First-principles data

| Crystal | System | Functional | Remark | Result |
|---|---|---|---|---|
| amorphous Ga-Zn mixed oxide with a molar Ga-to-Zn ratio of 5:1 | O atom (bonded to 3 Ga and 1 Zn; 2.90 Å from the defect) at an O vacancy holding two H (charge +2; as one H on metal and a hydroxyl; the missing O was bonded to 3 Ga; nearest metals Ga at 1.8 Å, Ga at 1.8 Å, Ga at 2.5 Å, Ga at 3.3 Å and Ga at 3.4 Å) | LAK on r2SCAN geometries | such values missed their lab check; a learned potential made the glass | C_Q(¹⁷O) -3.09 MHz |
| amorphous indium gallium zinc oxide with an atomic ratio of In:Ga:Zn = 10:1:1 | O atom (bonded to 3 In and 1 Ga; 2.71 Å from the defect) at an O vacancy holding two H (charge 0; as two H on metals; the missing O was bonded to 3 In and 1 Ga; nearest metals Ga at 1.8 Å, In at 2.3 Å, In at 2.4 Å, In at 2.5 Å and In at 3.6 Å) | r²SCAN | such values missed their lab check; a learned potential made the glass; includes a lasting rearrangement of the glass | C_Q(¹⁷O) -2.71 MHz; asymmetry parameter of the nuclear quadrupole interaction 0.14 |
| amorphous indium gallium zinc oxide with an atomic ratio of In:Ga:Zn = 2:1:2 | O atom (bonded to 3 In and 1 Ga; 3.89 Å from the defect) at interstitial H (charge -1; as a hydroxyl; nearest metals Zn at 2.6 Å, In at 2.6 Å, In at 2.9 Å, In at 2.9 Å and In at 3.0 Å) | LAK on r2SCAN geometries | such values missed their lab check; a learned potential made the glass; it may ionize in a larger cell; metals trap two of the electrons, and in HSE06 such forms are almost never as stable as charge +1 | C_Q(¹⁷O) -3.11 MHz |
| amorphous indium gallium zinc oxide with an atomic ratio of In:Ga:Zn = 2:1:3 | O atom (bonded to 1 In, 1 Ga and 2 Zn at 1.85 to 2.26 Å), pristine, quenched model 6 | HSE06 on r2SCAN geometries | such values missed their lab check; a learned potential made the glass; the sign means little, as η is near 1 | C_Q(¹⁷O) -2.13 MHz |
| amorphous In-Ga oxide (In:Ga = 3:1) | O atom (of a hydroxyl; neighbours Ga at 2.04 Å (which has 5 O), In at 2.17 Å (5 O), In at 2.49 Å (5 O); H at 1.002 Å; 1.0 Å from the defect) at an O vacancy holding two H (charge +2; as one H on metal and a hydroxyl; the missing O was bonded to 3 In and 1 Ga; nearest metals Ga at 2.0 Å, In at 2.1 Å, In at 2.2 Å, In at 2.4 Å and In at 3.6 Å) | r²SCAN | such values missed their lab check; a learned potential made the glass | C_Q(¹⁷O) -4.41 MHz; asymmetry parameter of the nuclear quadrupole interaction 0.77 |
| amorphous Ga-Zn oxide (Ga:Zn = 1:1) | O atom (bonded to 4 Zn at 1.93 to 2.15 Å), defect-free, quenched sample 6 | HSE06 on r2SCAN geometries | such values missed their lab check; a learned potential made the glass | C_Q(¹⁷O) -3.46 MHz |
| amorphous In-Ga mixed oxide with a molar In-to-Ga ratio of 2:1 | O atom (bonded to 2 In and 1 Ga; 3.02 Å from the defect) at an O vacancy with one H 4.1 Å away (charge -1; as H on metal; the missing O was bonded to 1 In and 2 Ga; the metals nearest to the vacant site are In at 1.6 Å, In at 1.6 Å, In at 2.9 Å, In at 3.2 Å and Ga at 3.5 Å) | LAK on r2SCAN geometries | such values missed their lab check; a learned potential made the glass; metals trap two of the electrons, and in HSE06 such forms are almost never as stable as charge +1 | C_Q(¹⁷O) 4.19 MHz |
| amorphous In-Zn mixed oxide with a molar In-to-Zn ratio of 2:1 | O atom (bonded to 2 In and 1 Zn at 1.93 to 2.22 Å), pristine, quenched model 4 | r²SCAN | such values missed their lab check; a learned potential made the glass | C_Q(¹⁷O) 4.03 MHz; asymmetry parameter of the nuclear quadrupole interaction 0.57 |
| low-density a-InGaZnO4 model with ρ = 5.24 g·cm⁻³ | O atom (bonded to 2 In and 2 Zn; 3.78 Å from the defect) at an O vacancy with one H 3.7 Å away (charge -1; as H on metal; the missing O was bonded to 1 In and 2 Zn; the metals nearest to the vacant site are In at 1.7 Å, Zn at 1.8 Å, Zn at 1.9 Å, Zn at 2.5 Å and Zn at 3.2 Å) | HSE06 on r2SCAN geometries | such values missed their lab check; a learned potential made the glass; metals trap two of the electrons, and in HSE06 such forms are almost never as stable as charge +1 | C_Q(¹⁷O) 0.89 MHz |
| amorphous In-Zn mixed oxide with a molar In-to-Zn ratio of 1:1 | O atom (bonded to 2 In and 2 Zn; 3.18 Å from the defect) at interstitial H (charge -1; as H on metal; nearest metals Zn at 1.6 Å, Zn at 1.7 Å, In at 3.3 Å, Zn at 3.5 Å and In at 3.6 Å) | HSE06 on r2SCAN geometries | such values missed their lab check; a learned potential made the glass; usually not the lowest form at this charge | C_Q(¹⁷O) 1.36 MHz |
| amorphous indium gallium zinc oxide with an atomic ratio of In:Ga:Zn = 1:3:2 | O atom (bonded to 1 In, 1 Ga and 2 Zn; 3.81 Å from the defect) at interstitial H (charge +1; as a hydroxyl; nearest metals Ga at 2.4 Å, Ga at 2.5 Å, Ga at 2.5 Å, Zn at 2.6 Å and In at 3.1 Å) | LAK on r2SCAN geometries | such values missed their lab check; a learned potential made the glass | C_Q(¹⁷O) -2.09 MHz |
| amorphous indium gallium zinc oxide with an atomic ratio of In:Ga:Zn = 1:4:1 | O atom (bonded to 3 Ga at 1.86 to 1.87 Å), pristine, quenched model 5 | HSE06 on r2SCAN geometries | such values missed their lab check; a learned potential made the glass | C_Q(¹⁷O) 6.24 MHz |